DFT results

At the optB86b-vdW level, B2 AuZn (space group Pm-3m) shows a density of electronic states g(E) within roughly 0.2 eV on either side of the Fermi level of 0.237 states/eV per atom and an avg. Fermi velocity vF of 15.32 10⁵ m/s.